First-principles data

| Crystal | Symmetry | System | Method | E_strain [meV per atom] | Mean in-plane stress σ∥ (positive = tensile) [GPa] |
|---|---|---|---|---|---|
| ordered PbS₀.₅Se₀.₅ | No. 166 | biaxially strained by +1% in the (0001) plane | PBE | 1.349 | 0.759 |